DFT results

- Ca2ScTaO6 (space group P4/mmm, no. 123): LDA (remark: without LO-TO splitting) highest zone-center phonon 851 cm⁻¹